{"compound": "bare TiN(100)", "system": "reaction CCTBA → Co2(CO)5(C6H10)* + CO* (CCTBA = dicobalt hexacarbonyl tert-butylacetylene) at a full inhibitor layer of aniline (bound by aniline → C6H6N* + ½ H2; 4.5 per nm²), 1.78 nm² cell, gas at 10 Pa", "method": "transition-state theory on rev-vdW-DF2//r²SCAN+rVV10", "remark": "not checked against measurements; from a constrained structure, not a true saddle; the final products' energy is unknown; with estimated vibrations", "base-10 logarithm of the per-site net rate in s⁻¹ at 150 °C, assuming no competing reactions": -61.4, "base-10 logarithm of the per-site net rate in s⁻¹ at 250 °C, assuming no competing reactions": -50.1, "base-10 logarithm of the per-site net rate in s⁻¹ at 350 °C, assuming no competing reactions": -42.4}
{"compound": "Si(100)-(2×1), with one OH and one H on each dimer, and every OH on the same side of the row", "system": "reaction Si-H* + MoCl5 → Si-Cl* + MoHCl4 at a full inhibitor layer of (dimethylamino)trimethylsilane (bound by SiMe3(NMe2) + H* → SiC3H9* + C2H7N; 3.4 per nm²), less one molecule per cell,, 1.18 nm² cell, gas at 10 Pa", "method": "transition-state theory on HSE06-D3(BJ)//r²SCAN+rVV10", "remark": "not checked against measurements; an unconfirmed saddle; its electronic state is in doubt; with estimated vibrations", "log10 of the reverse rate constant in s⁻¹ at 400 °C": 2.2, "log10 of the reactive uptake coefficient at 400 °C": -7.2}
{"compound": "clean ruthenium (0001) surface", "system": "tris(acetylacetonato)ruthenium adsorbed on a full inhibitor layer of (dimethylamino)trimethylsilane (bound by SiMe3(NMe2) → SiC5H14N* + ½ H2; 1.9 per nm²), less one molecule per cell,, A = 1.57 nm² per cell", "method": "transition-state theory on r²SCAN+rVV10", "remark": "not checked against measurements; with estimated vibrations", "activation energy for molecular desorption from the Arrhenius equation at 250 °C [eV]": 1.55, "log10(A_des / s⁻¹) for molecular desorption at 250 °C": 24.1, "base-10 logarithm of the rate constant for desorption of the intact molecule in s⁻¹ at 150 °C": 5.6, "base-10 logarithm of the rate constant for desorption of the intact molecule in s⁻¹ at 250 °C": 9.1, "base-10 logarithm of the rate constant for desorption of the intact molecule in s⁻¹ at 350 °C": 11.5}
{"compound": "bare TiSi2(001) in the C54 phase", "system": "reaction RuCpEt(CO)2 → C9H9O2Ru* + H* (by C-H scission; RuCpEt(CO)2 = dicarbonyl(cyclopentadienyl)(ethyl)ruthenium), A = 1.57 nm² per cell", "method": "r²SCAN+rVV10", "remark": "the slab has a lower form", "zero-point vibrational energy (ZPVE) correction to the transition-state energy vs separated reactants [eV]": -0.17}
{"compound": "amorphous HfO2 with 6.7 OH per nm²", "system": "reaction O-H* + Y(MeCp)3 → O-Y(MeCp)2* + MeCpH (Y(MeCp)3 = tris(methylcyclopentadienyl)yttrium), 1.19 nm² cell, gas at 10 Pa", "method": "transition-state theory on r²SCAN+rVV10", "remark": "this method missed its lab check on sticking probabilities; a lower path may exist; crowded by its periodic images; one patch of a glass that a learned potential made", "base-10 logarithm of the per-site net rate in s⁻¹ at 150 °C, assuming no competing reactions": 4.1, "base-10 logarithm of the per-site net rate in s⁻¹ at 250 °C, assuming no competing reactions": 4.1, "base-10 logarithm of the per-site net rate in s⁻¹ at 350 °C, assuming no competing reactions": 4.0, "base-10 logarithm of the per-site net rate in s⁻¹ at 450 °C, assuming no competing reactions": 3.8}
{"compound": "model native oxide of Mo: a-MoO3, 4.1 OH nm⁻²", "system": "reaction O-H* + HfCl4 → O-HfCl3* + HCl at a full inhibitor layer of ethanol (bound by EtOH + OH* → C2H5O* + H2O; 3.4 per nm²), in-plane cell area 1.46 nm², pressure of the gas 10 Pa", "method": "transition-state theory on rev-vdW-DF2//r²SCAN+rVV10", "remark": "not checked against measurements; a structure isn't fully relaxed; from a constrained structure, not a true saddle; one patch of a glass that a learned potential made; the separated products may be too high; with estimated vibrations", "base-10 logarithm of the per-site net rate in s⁻¹ at 150 °C, assuming no competing reactions": -0.7, "base-10 logarithm of the per-site net rate in s⁻¹ at 250 °C, assuming no competing reactions": 2.3, "base-10 logarithm of the per-site net rate in s⁻¹ at 350 °C, assuming no competing reactions": 2.5}
{"compound": "non-crystalline SiO2 with 4.1 surface OH groups per square nanometer", "system": "reaction [C7H5O2]* + MoO2Cl2 → Cl* + [C7H5O2]MoO2Cl at a full inhibitor layer of benzoic acid (bound by PhCOOH + OH* → C7H5O2* + H2O; 3.4 per nm²), A = 1.45 nm² per cell", "method": "r²SCAN+rVV10", "remark": "not checked against measurements; one patch of a glass that a learned potential made; the by-product is still bonded; the slab has a lower form", "reaction energy ΔEr from isolated reactants to the intermediate before by-product release [eV]": 0.50}
{"compound": "wurtzite-type CoO(0001) surface with a bridging OH coverage of 5.7 nm⁻² (model of the native oxide of Co)", "system": "MoO2Cl2 adsorbed on a full inhibitor layer of 3-hexyne (bound by hexyne + H* → C6H11*; 2.8 per nm²), less one molecule per cell,, A = 1.40 nm² per cell", "method": "transition-state theory on r²SCAN+rVV10", "remark": "not checked against measurements; with estimated vibrations", "activation energy for molecular desorption from the Arrhenius equation at 400 °C [eV]": 2.14, "log10(A_des / s⁻¹) for molecular desorption at 400 °C": 17.7, "base-10 logarithm of the rate constant for desorption of the intact molecule in s⁻¹ at 250 °C": -2.9, "base-10 logarithm of the rate constant for desorption of the intact molecule in s⁻¹ at 400 °C": 1.7, "base-10 logarithm of the rate constant for desorption of the intact molecule in s⁻¹ at 550 °C": 4.6}
{"compound": "clean molybdenum (110) surface", "system": "reaction Mo(MeCp)(CO)2(NO) → O* + C8H7MoNO2* (Mo(MeCp)(CO)2(NO) = dicarbonyl(methylcyclopentadienyl)(nitrosyl)molybdenum) at a full inhibitor layer of aniline (bound by aniline → C6H6N* + ½ H2; 2.6 per nm²), A = 1.54 nm² per cell", "method": "rev-vdW-DF2//r²SCAN+rVV10", "remark": "not checked against measurements; a spectator ligand has slipped on or left its metal; other bonds change too; the inhibitors move aside, over an unknown barrier", "reaction energy from the separated reactants to the adsorbed products [eV]": -1.19}
{"compound": "bare W(110)", "system": "reaction Hf(OtBu)4 → C16H35HfO4* + H* (by C-H scission; Hf(OtBu)4 = tetrakis(tert-butoxo)hafnium) at a full inhibitor layer of butanethiol (bound by BuSH → C4H9S* + ½ H2; 6.1 per nm²), 1.48 nm² cell, gas at 10 Pa", "method": "transition-state theory on optB88-vdW//r²SCAN+rVV10", "remark": "not checked against measurements; from a constrained structure, not a true saddle; with estimated vibrations", "Arrhenius activation energy referenced to the adsorbed state at 250 °C [eV]": 6.48, "log10 of the forward rate constant from the adsorbed state (s⁻¹) at 250 °C": -52.7, "log10 of the reactive uptake coefficient at 250 °C": -65.8}
{"compound": "amorphous Si3N4 with 4.3 NH2 and 4.3 NH per nm²", "system": "tris(methylcyclopentadienyl)yttrium adsorbed, 1.16 nm² cell, gas at 10 Pa", "method": "transition-state theory on r²SCAN+rVV10", "remark": "not checked against measurements; one patch of a glass that a learned potential made; the reference surface relaxed to a lower form; the slab has a lower form", "lg θeq for molecular adsorption at 250 °C, with no reactions considered": -2.3}
{"compound": "clean copper (111) surface", "system": "reaction HfCl4 → HfCl3* + Cl* at a full inhibitor layer of 1-hexene (bound by BuCHCH2 → C6H11* + ½ H2; 2.7 per nm²), less one molecule per cell,, A = 1.48 nm² per cell", "method": "r²SCAN+rVV10", "remark": "the inhibitors move aside, over an unknown barrier", "Bader atomic charge of the Hf atom taking part in the reaction, at the transition state [e]": 2.17, "Bader atomic charge of the Cl atom taking part in the reaction, at the transition state [e]": -0.60}
{"compound": "clean platinum (111) surface", "system": "reaction MoCl5 → MoCl4* + Cl* at a full inhibitor layer of butylphosphonic acid (bound by BuPO3H2 → PC4H10O3* + ½ H2; 4.8 per nm²), less one molecule per cell,, in-plane cell area 1.67 nm², pressure of the gas 10 Pa", "method": "transition-state theory on rev-vdW-DF2//r²SCAN+rVV10", "remark": "not checked against measurements; the product can fall back, so it assumes a further step that takes 1 s; the reference layer relaxed to a lower form; with estimated vibrations", "base-10 logarithm of the per-site net rate in s⁻¹ at 250 °C, assuming no competing reactions": -0.4, "base-10 logarithm of the per-site net rate in s⁻¹ at 400 °C, assuming no competing reactions": -3.3, "base-10 logarithm of the per-site net rate in s⁻¹ at 550 °C, assuming no competing reactions": -5.2}
{"compound": "Si0.5Ge0.5(100)-(2×1), with one H on each dimer atom", "system": "reaction Ge-H* + MoOCl4 → Ge-Cl* + MoHOCl3, 1.22 nm² cell, gas at 10 Pa", "method": "transition-state theory on r²SCAN+rVV10", "remark": "this method missed its lab check on sticking probabilities; an electron probably moves on adsorption; one random arrangement of the alloy; with estimated vibrations", "base-10 logarithm of the per-site net rate in s⁻¹ at 150 °C, assuming no competing reactions": -1.2, "base-10 logarithm of the per-site net rate in s⁻¹ at 250 °C, assuming no competing reactions": -1.1, "base-10 logarithm of the per-site net rate in s⁻¹ at 350 °C, assuming no competing reactions": -1.0, "base-10 logarithm of the per-site net rate in s⁻¹ at 450 °C, assuming no competing reactions": -0.9}
{"compound": "non-crystalline Al2O3 with 7.2 surface OH groups per square nanometer", "system": "reaction O-H* + ZnEt2 → O-ZnEt* + C2H6 (ZnEt2 = diethylzinc) at a full inhibitor layer of (dimethylamino)trimethylsilane (bound by SiMe3(NMe2) + H* → SiC3H9* + C2H7N; 2.7 per nm²), less one molecule per cell,, A = 1.11 nm² per cell", "method": "optB88-vdW//r²SCAN+rVV10", "remark": "not checked against measurements; one patch of a glass that a learned potential made; the slab has a lower form", "transition-state energy relative to the separated reactants [eV]": -0.83, "activation energy from the adsorbed state [eV]": 0.45, "ETS(inhibited) − ETS(uninhibited), each at its best site [eV]": -0.20, "reaction energy from the separated reactants to the adsorbed products [eV]": -2.69, "net reaction energy with reactants and products at infinite separation [eV]": -2.14}
{"compound": "bare Co(0001)", "system": "reaction MoCl5 → MoCl5* (between the inhibitors) at a full inhibitor layer of butylphosphonic acid (bound by BuPO3H2 → PC4H10O3* + ½ H2; 5.4 per nm²), less one molecule per cell,, 1.47 nm² cell, gas at 10 Pa", "method": "transition-state theory on optB88-vdW//r²SCAN+rVV10", "remark": "not checked against measurements; each molecule is taken to wait as the bound ion; from a constrained structure, not a true saddle; the adsorbed precursor is ionized, so this holds only at about one per cell; the inhibitors move aside, over an unknown barrier; the product can fall back, so it assumes a further step that takes 1 s; the top may be a constrained point on the way into the layer; with estimated vibrations", "base-10 logarithm of the per-site net rate in s⁻¹ at 250 °C, assuming no competing reactions": -4.1, "base-10 logarithm of the per-site net rate in s⁻¹ at 400 °C, assuming no competing reactions": -6.1, "base-10 logarithm of the per-site net rate in s⁻¹ at 550 °C, assuming no competing reactions": -7.6}